Computed values

Compound	Space group	Method	Result
MgPd2Ga	Cmcm, no. 63	r²SCAN	unscreened Drude plasma frequency ħω_p 7.13 eV; lowest of the three principal unscreened plasma energies 6.90 eV; energy of the lowest plasmon mode 12.57 eV; −ε_1/ε_2 at 633 nm 1.7; solar absorptance of an opaque sample 26 %; luminous transmittance of a 10 nm thick film 56 %
CsNpO4	P4/mmm	r²SCAN	in-plane (ab) hole effective mass 3.1 mₑ; m_h* (∥ c) 1.4 mₑ
HfTa5C5	C2/m, no. 12	r²SCAN	Hf 5d contribution to N(E_F) in states per eV per Hf atom 0.17; Ta 5d contribution to N(E_F) in states per eV per Ta atom 0.45; C 2p contribution to N(E_F) in states per eV per C atom 0.11
SnGe2I6	C2/m, no. 12	r²SCAN+rVV10	principal EFG component V_zz at the Sn site 1.32 ×10²¹ V/m²; Sn-site field-gradient asymmetry parameter 0.15; principal EFG component V_zz at the Ge site -0.47 ×10²¹ V/m²; Ge-site field-gradient asymmetry parameter 0.75; Ge NQCC (absolute value) 2.21 MHz; highest nuclear quadrupole resonance frequency of germanium 0.351 MHz